First-principles data

According to r2SCAN+rVV10, against HSE06's band edges, P on S's site in Cu2ZnSiS4 in Pnma has an acceptor level above the VBM of 0.17 eV and a depth ΔE of the deepest defect level from the closer of Ec and Ev of 0.17 eV. According to PBEsol, In2O3: In2O3 with 2 Sn added and 3 In removed, in charge state −1, structure fdb4d9 has an E − E_initial of -0.27 eV. According to r2SCAN+rVV10, GdOCl in Pmmn has an exfoliation energy of 12.6 meV/Å^2. According to r2SCAN, the (001) surface plane of AlKSi in P4/nmm has a surface energy of 0.10 J/m2. According to r2SCAN, Cs6LaScAs4O16 in P-3m1 has a cell volume per atom of 19.1 Å³/atom. At the PBE level, Mg3Pd in P63/mmc shows a formation energy per atom of -0.40 eV per atom. At the HSE06 level, GaTeCl in Pnnm shows a calculated lowest direct bandgap of 3.15 eV. According to r2SCAN, Ta4MgLiO12 in Cmmm has a net spin moment of 0.00 μ_B/atom. According to r2SCAN+rVV10, SnPbAu in P6_3mc has an incompressibility of 55 GPa, a shear modulus of 11 GPa and an E of 30 GPa. At the r2SCAN level, ReB2 in P6_3/mmc shows a formation energy per atom of -0.11 eV per atom. According to r2SCAN, tetragonal YOCl in P4/nmm has a calculated lowest direct bandgap of 5.61 eV. According to r2SCAN+rVV10, Pb2CaO5 in C2/c has a volumetric mass density of 7.34 g/cm3, a ΔE vs. competing phases of 129 meV atom⁻¹ and a cohesive energy (E_coh) of 4.35 eV per atom. According to PBEsol, the Ag–GaAs(110) junction with 3 ML of BeTe inserted at the interface has a log10 of the mid-gap state density of 13.22 per eV and cm² and a work of separation of 1.09 J/m2. According to r2SCAN, Na5Sr2Sb3 in I4/mmm has a calculated bandgap of 1.35 eV. At the r2SCAN+rVV10 level, Zn3Rb2O4 in Iba2 shows a cell volume per atom of 14.7 Å³/atom. According to r2SCAN+rVV10, NiTi2S4 in C2/m has a volumetric mass density of 4.19 g/cm3, a ΔE vs. competing phases of -1 meV atom⁻¹ and a cohesive energy (E_coh) of 5.23 eV per atom. At the HSE06 level, PdNa2F4 in P2_1/c shows a calculated bandgap of 3.39 eV. According to r2SCAN, Ni7AlSb2 in C2/m has a formation energy per atom of -0.15 eV per atom. At the PBEsol level, GaN: the GaN(10−10) surface with 1 Mg and 1 O added, structure 7d8cf4 shows an E − E_initial of -0.15 eV. At the r2SCAN level, NiCeGe in Pnma shows a formation energy per atom of -0.75 eV per atom. At the r2SCAN+rVV10 level, half-Heusler BiPdZr shows a calculated bandgap of 0.00 eV. At the r2SCAN+rVV10 level, Ba2TeSe in R-3m shows a volumetric mass density of 5.06 g/cm3, a ΔE vs. competing phases of 12 meV atom⁻¹ and a cohesive energy (E_coh) of 4.66 eV per atom. According to r2SCAN+rVV10, Be2GeSe4 in I-4 has a formation energy per atom of -0.63 eV per atom. At the HSE06 level, 1T'''-MoS2 shows a calculated bandgap of 0.98 eV.